Computed values

Calculations on Sn₂MnReO₆ in No. 225 with CHGNet 0.3.0 (machine-learned potential) (remark: without LO-TO splitting) yield a highest phonon wavenumber at q = 0 (without LO–TO splitting) of 750 cm⁻¹.
With PET-OMAD-S+D3(BJ) (machine-learned potential), we obtain for Li₂TiCl₆ in No. 162 a shear modulus (VRH average) of 13.62 GPa, an E_Hill of 33.94 GPa, a single-crystal elastic constant C11 of 59.05 GPa, a single-crystal elastic constant C12 of 16.02 GPa, a single-crystal elastic constant C13 of 5.50 GPa and a single-crystal elastic constant C33 of 36.83 GPa.
Calculations on ZrTi2SnS8 in P3m1 with SCAN0 yield a calculated energy band gap of 2.12 eV.
Calculations on B19 VPt in No. 51 (ε_[100] = +3.6%, uniaxial) with LDA yield an average Fermi velocity of 3.015 10⁵ m/s, a strain energy Es of 21.64 meV per atom and a uniaxial tensile stress (negative in compression) of 13.58 GPa.
Calculations on BaPtN in P42/mmc (+2.25% shear strain between [100] and [001]) with BEEF-vdW yield a N(E) within ~0.2 eV of EF of 0.328 states/eV per atom, a strain energy Es of 1.032 meV per atom and a tangential stress of 0.677 GPa.
With rVV10, we obtain for C₁₀H₈Br₂F₂N₂Pd in No. 2 a V/N of 12.0 Å³ per atom.
Calculations on Hg₂Mn₂STe₃ in No. 47 with MACE-MPA-0 (machine-learned potential) yield an enthalpy of formation of -0.07 eV/atom.
Calculations on Sb3Ga4P6As in R3m with vdW-DF3-opt1 yield a N(E) within ~0.4 eV of EF of 0.314 states/eV per atom.
Calculations on Mo₂AuSe₄ in No. 227 with HSE06 (remark: not the ground state) yield a V/N of 23.0 Å³ per atom.
Calculations on Ti₂Ir₃CuSi₄ in No. 115 with PET-OMat-S (machine-learned potential) yield a bulk elastic modulus of 177 GPa.
Calculations on uranium trisilicide in No. 221 with rVV10 yield a N(E) within ~0.2 eV of EF of 0.814 states/eV per atom, an average Fermi velocity of 4.036 10⁵ m/s, a shear modulus (VRH average) of 92.83 GPa, an E_Hill of 222.3 GPa, a single-crystal elastic constant C11 of 223.9 GPa and a single-crystal elastic constant C12 of 71.79 GPa.
With HSE06, we obtain for Ca₂Rh in No. 139 an enthalpy of formation of -0.37 eV/atom.
Calculations on BaBi₂O₄ in No. 166 with vdW-DF2 yield a single-crystal elastic constant C13 of 35.84 GPa, a single-crystal elastic constant C33 of 72.49 GPa, a single-crystal elastic constant C44 of 20.96 GPa and a νH of 0.371.
With MACE-MPA-0 (machine-learned potential), we obtain for Ba₃GeSe₄ in No. 123 (remark: without LO-TO splitting) a highest phonon wavenumber at q = 0 (without LO–TO splitting) of 186 cm⁻¹.
Calculations on Mn2Ir in C2/m with LDA yield a N(E) within ~0.2 eV of EF of 0.984 states/eV per atom.
Calculations on stannous oxide in No. 31 (+2.25% shear, axes [100] and [001]) with r2SCAN+D3(BJ) yield a hole eff. mass (directional harmonic avg.) of 0.722 m_0, a strain energy Es of 0.873 meV per atom and a tangential stress of 0.631 GPa.
With r2SCAN+D3(BJ), we obtain for ScSeCl₇ in No. 1 (keeping the AlSeCl₇ lattice) (remark: doubtful) a hole eff. mass (directional harmonic avg.) of 7.348 m_0.
With HSE06, we obtain for Pd₄MnNi₄ in No. 139 a calculated energy band gap of 0.00 eV.
Calculations on ScCsSe₂O₈ in No. 164 with DD-RSH-CAM yield a calculated energy band gap of 8.67 eV.
With LDA, we obtain for FeCo5Au2N2 in I4/mmm a N(E) within ~0.2 eV of EF of 1.040 states/eV per atom, a spin polarisation in the vicinity of the Fermi level of -65.89 % and a largest local magnetic moment (spin contribution) of 2.417 μB.
With LDA, we obtain for In6Al2O in Fm-3m a V/N of 21.4 Å³ per atom.
With WC, we obtain for CoNi2Ge in P4/mmm a magnetization M of 0.25 μB/atom.
With PBEsol, we obtain for Sc₃FeN in No. 221 a wavenumber of the lowest-lying optical phonon at the Brillouin zone centre (negative if imaginary) of 94.76 cm⁻¹.
With vdW-DF, we obtain for sulphur in No. 14 (under an applied pressure of 2 GPa) a calculated energy band gap of 2.11 eV. Experiment gives S (Fddd) at ambient pressure a band gap of 2.6 eV (300 K).